Task: estimate the DFT-HSE06 result for Rb2N3I(100) (P4/mbm) (9.3 Å film).
Answer: calculated minimum vertical band gap 4.805 eV